First-principles data

PET-MAD-S 1.6 (machine-learned potential) gives a neutral C vacancy (site 1 of 6) in Ta3Nb2TiC6 (space group P1) (24-atom cell, from the pure elements) a formation energy E$_{f}$ of 0.7 eV.
BEEF-vdW gives a slab model of the (100) surface of Ag$_{8}$Cu (thickness ≈ 9 Å, indexed as {731} in the underlying cubic cell) a computed energy gap of 0.0 eV.
PBEsol predicts that a neutral Ta-on-Ti antisite in TiTa5Pt2 (space group P-4m2) (32-atom cell, from the pure elements) has a formation energy E$_{f}$ of 0.6 eV.
PBEsol gives the (100) face of MoRuGe$_{4}$ (space group P2$_{1}$/m) (12.6 Å thick) a work function Φ of 4.6 eV.
PBEsol gives the (110) face of Hf$_{5}$Zn$_{3}$ (space group P4/mmm) (9.0 Å thick) a DOS within ~0.2 eV of E$_{F}$ of 0.971 states/eV per atom.
SOGGA predicts that Nb$_{3}$Ga$_{2}$C (space group P4$_{1}$32) (remark: doubtful: it includes the strain energy of another functional's geometry) has an E$_{form}$ of -0.5 eV atom⁻¹.
r²SCAN predicts that MnCu$_{3}$Al$_{6}$ (space group P3m1) has a net magnetization of 0.2 μB per atom.
r²SCAN predicts that substitutional Y on the Hf site (YHf) (site 1 of 2) in CaHf$_{3}$Pd$_{12}$ (space group P4/mmm) (on 1 of 6 sublattice sites) has a ΔE$_{sub}$ of 0.0 eV.
HSEsol gives the (001) face of TaPt$_{2}$ (space group I4/mmm) (12.6 Å thick) a DOS within ~0.2 eV of E$_{F}$ of 0.403 states/eV per atom.
r²SCAN predicts that a neutral He interstitial in YbCd2Sb2 (space group P-3m1) (30-atom cell) has a maximum change in position of a host atom of 0.042 Å.
HISS predicts that the (11-20) face of NaGaSi (space group P6$_{3}$/mmc) (4.1 Å thick) has a conduction band minimum below the vacuum level of 2.5 eV.
r2SCAN+D3(BJ) predicts that a neutral Sb self-interstitial ($\mathrm{Sb_{i}}$) in SbTeI (space group C2/m) (36-atom host supercell, chemical potentials taken from the elemental phases) has a formation energy E$_{f}$ of 2.0 eV.
PET-OMat-S (machine-learned potential) gives substitutional P on the S site (PS) in Cd$_{3}$SSe$_{2}$ (space group Cc) (on 1 of 6 sublattice sites) a ΔE$_{sub}$ of 1.8 eV.
LDA predicts that the (100) face of TaNb$_{2}$Mo$_{3}$ (space group Pmma) (9.1 Å thick) has a work function Φ of 4.4 eV.
PBEsol predicts that CrV$_{2}$MoN$_{4}$ (space group P3m1) has a DOS within ~0.2 eV of E$_{F}$ of 0.440 states/eV per atom, a Hill shear modulus of 264.2 GPa, a Young's modulus (Voigt–Reuss–Hill average) of 639.7 GPa, an elastic stiffness constant C$_{11}$ of 657.3 GPa, an elastic stiffness constant C$_{12}$ of 169.5 GPa and an elastic stiffness constant C$_{13}$ of 208.7 GPa.
r2SCAN+SOC predicts that Cd substituting for Al (site 3 of 3) in RuNi4Al5 (space group P4/mmm) (1 in 20) has a DOS within ~0.4 eV of E$_{F}$ of 0.447 states/eV per atom.